Computed values

1. Ga2 Mg1 O4 [Cmcm]: r2SCAN meta-GGA calculated band-gap energy 3.7 eV
2. Al2 Cu1 Ru3 [P3m1]: HSE06 hybrid DFT calculated band-gap energy 0.0 eV
3. As4 Ca4 Hg1 Zn3 [P1]: PBE0 calculated band-gap energy 1.5 eV
4. 1T-VSe₂: HISS calculated band-gap energy 0.0 eV
5. Al1 In1 N2 [R-3m], under biaxial strain of +0.8% in the (11-20) plane: HSE06 hybrid DFT calculated band-gap energy 3.0 eV [experimental value: Al0.5In0.5N (alloy, wurtzite, P63mc): optical gap = 2.56 eV (film, sputtered on sapphire, degenerate n-type 10^20-10^21 cm-3, Burstein-Moss shifted)]
6. N1 Ti1 V2 [P4/nmm]: SCAN calculated band-gap energy 0.0 eV
7. Al1 Ni1 Rh1 Zn1 [Imm2]: HSE06 hybrid DFT calculated band-gap energy 0.0 eV
8. NbVN2 [P3m1]: HSE06 hybrid DFT calculated band-gap energy 0.0 eV
9. Ir1 Nb1 Ta1 Ti1 [F-43m], under biaxial strain of -1% in the (001) plane: DFT (PBEsol) calculated band-gap energy 0.0 eV
10. Cs1 K1 O4 P2 [C2]: HSE06 hybrid DFT calculated band-gap energy 4.0 eV
11. Br2 Cl1 Nb1 O1 [C2], -2.4% uniaxial deformation along [100]: B1WC calculated band-gap energy 3.1 eV
12. AgMgZnGaS4 [I-4]: r2SCAN meta-GGA calculated band-gap energy 2.4 eV
13. Pb2 S2 Te3 Zn3 [R3m]: r2SCAN+rVV10 calculated band-gap energy 0.5 eV
14. Ag4 Zn1 [Immm]: HSE06 hybrid DFT calculated band-gap energy 0.0 eV
15. Hg1 S2 Sn1 [R-3m]: r2SCAN meta-GGA calculated band-gap energy 0.0 eV
16. Ag5 Zr1 [P4/mmm]: DFT-LDA calculated band-gap energy 0.0 eV
17. w-AlN: HSE06 hybrid DFT calculated band-gap energy 5.6 eV [experimental value: band gap = 6.02 eV (wurtzite, 298 K)]
18. Cu2CdGeS2Te2 [Fmm2]: HSE06 hybrid DFT calculated band-gap energy 0.8 eV
19. MoSi2-type AlAu₂: HSE06 hybrid DFT calculated band-gap energy 0.0 eV [experimental value: AlAu2 (phase not stated): band gap = 0 eV (metallic, no gap)]
20. Cd4 Hg1 S1 Se4 [R3m]: MN15 calculated band-gap energy 2.0 eV
21. I4 K3 Rb1 [Cmmm]: SCAN+rVV10 calculated band-gap energy 4.4 eV
22. Y2Ru2Zn [Immm]: vdW-DF-cx calculated band-gap energy 0.0 eV
23. Ca3SbBr3 [Pm-3m]: DD-r2SCANH calculated band-gap energy 3.1 eV
24. As1 B4 P2 Sb1 [Pmm2]: HSE06@PBE calculated band-gap energy 1.3 eV
25. Br4 Ga1 Hg1 [P-1], at 1.5 GPa: B1WC calculated band-gap energy 3.4 eV
26. Au1 In1 Ni1 [Imma], +1% uniaxial deformation along [010]: WC calculated band-gap energy 0.0 eV
27. H6 Ru1 Sr2 [Fm-3m]: HSE06 hybrid DFT calculated band-gap energy 3.7 eV
28. sinoite (Si₂N₂O): r2SCAN0 calculated band-gap energy 7.6 eV
29. Mo1 Nb1 [Imma]: r2SCAN meta-GGA calculated band-gap energy 0.0 eV
30. Cu4 Sb2 Sr1 [R-3m]: WC calculated band-gap energy 0.0 eV
31. Al1 In1 Mg1 O4 [R3m], +3% strain along [0001], no Poisson relaxation: PBEsol0 calculated band-gap energy 4.7 eV
32. Mg2FeH6 [Fm-3m], at 20 GPa: GW (G0W0@PBE) calculated band-gap energy 3.2 eV